r2SCAN predicts that AlB2-type ScB2 (spin-orbit: if heavy) has a line resistivity at 8 nm linewidth and 300 K (square cross-section, r2SCAN with any spin-orbit coupling correction) of 20.0 μΩ cm. PBEsol predicts that YGe3 (131) (space group Cmcm, No. 63) has a surface formation energy of 1.01 J/m^2. HSE06 predicts that Ba3W2O9 (space group C2/c, No. 15) has an ion-clamped dielectric constant of 4.13, a lowest Γ-point optical vibrational wavenumber of 28 cm⁻¹ and a highest phonon frequency at Γ with the non-analytical term correction of 908 cm⁻¹. PBEsol predicts that LiTi4N5 (space group I4/m, No. 87) has a magnetic moment of 0.00 Bohr magnetons per atom. HSE06 predicts that La2Ti2O7 pyrochlore has a heat of formation of -3.43 eV atom⁻¹. r2SCAN gives Ti6BN3 (space group P21/m, No. 11) an absorption length at 30.4 nm (TDDFT) of 8.4 nm, an absorption length at 58.4 nm (TDDFT) of 9.4 nm, a reflectivity at 30.4 nm (TDDFT) of 2.14 % and a reflectivity at 58.4 nm (TDDFT) of 12.8 %. r2SCAN gives TaNbB3 (space group Cmcm, No. 63) a magnetic moment of 0.00 Bohr magnetons per atom. r²SCANh predicts that KNa2GaO3 (space group Pnma, No. 62) has a magnetic moment of 0.00 Bohr magnetons per atom. derived from displacements and Berry phases for the dielectric response (r²SCAN) predicts that orthorhombic GdAlO3 has a lowest polar transverse optical phonon frequency ωTO of 129 cm⁻¹. a fit to the RPA's screening (on r²SCAN's bands) gives Ag2ZnIn2S5 (space group Cm) a range-separation parameter of 1.23 Å⁻¹. r2SCAN gives Cu2InGaTeS3 (space group P1) a maximum directional lattice thermal conductivity at 300 K from the Boltzmann transport equation with r2SCAN of 6.08 W/(m·K). PBEsol gives alpha-Ga4GeO8 (temperature: 300, grain: 20) a PBEsol phonon thermal conductivity in the c direction at 300 K from the Boltzmann transport equation of 11.38 W/(m·K).